Calculated properties

tetragonal Zr2WSi2 in P4/mbm by r²SCAN (remark: metallic, and in good metals electrons carry most of the heat) => electronic thermal conductivity by Wiedemann Franz at 300 K 16 W/(m K), bulk over shear modulus 1.54, longitudinal sound speed 6.40 km/s, transverse sound speed 3.77 km/s, mean sound speed 4.18 km/s, Debye temperature 484 K, minimum lattice thermal conductivity 1.2 W/(m K)
orthorhombic Ni2InP in Pmmn by r²SCAN (remark: metallic, and in good metals electrons carry most of the heat) => electronic thermal conductivity by Wiedemann Franz at 300 K (PBEsol) 32 W/(m K), bulk over shear modulus 2.80, longitudinal sound speed 5.04 km/s, transverse sound speed 2.48 km/s, mean sound speed 2.78 km/s, Debye temperature 341 K, minimum lattice thermal conductivity 0.94 W/(m K)